trigonal ordered CdS0.25Te0.75 (P3m1) | PET-OMat-S (machine-learned potential) | B0 37 GPa
Ca2Ag2STeF2 (P4mm) | rev-vdW-DF2 | frequency of the lowest Γ-point optical mode (negative values denote imaginary frequencies) 37.15 cm^-1
Zr3TiS8 (R-3m), at 2 GPa | HSE06+D3 | calculated minimum direct band gap 1.069 eV
trigonal Al3NP2 (P3m1) | PBEsol | elastic stiffness constant C44 41.88 GPa | Poisson's ratio νH in the Hill approximation 0.300 | Vickers hardness HV from an empirical formula 7.115 GPa | vL (polycrystal) 8.002 km/s | polycrystalline transverse sound velocity 4.274 km/s | Debye temperature (elastic) 554.6 K
MgAg2GeSe4 (Fmm2) | r2SCAN | atomic volume 25.8 Å³ per atom
monoclinic Ti2WAl2 (C2/m), +2.4% equibiaxial strain in (001) | EAM (force field) (remark: doubtful: it relaxed to a cell whose proportions differ from the given one's by over 8%) | atomic volume 18.2 Å³ per atom
hexagonal BaPbCo2O6 (P-6m2), spin-restricted | LAK (remark: doubtful: it includes the strain energy of another functional's geometry) | total energy with respect to the ferromagnetically initialised solution 220.5 meV per Co atom
monoclinic K3BAs2 (C2/c) | HSE06 | atomic volume 31.6 Å³ per atom
cubic Ca6VSO7 (F-43m) | LAK | net magnetization 0.07 μB/atom
Nb5Si3 (I4/mcm), -2.4% biaxial strain in the (110) plane | r2SCAN | lattice parameter along the a axis 6.561 Å | cell parameter along the c axis 11.60 Å | ρ_calc 7.306 g/cm³ | average nearest-neighbor distance 2.537 Å | shortest Nb–X distance (X in the first shell) 2.545 Å | maximum distance from Nb to its first-shell neighbors 3.199 Å [expt.: unstrained Nb5Si3 (I4/mcm): density = 7.16 g/cm³; unstrained Nb5Si3 (β, W5Si3 type, I4/mcm): a = 10, c = 5.07 Å]
orthorhombic Mn3Sn2 (Pnma) | HSE06 (remark: doubtful) | atomic volume 20.8 Å³ per atom
tetragonal Mg6RuS6O2 (I4/mmm) | HSE06 | net magnetization 0.13 μB/atom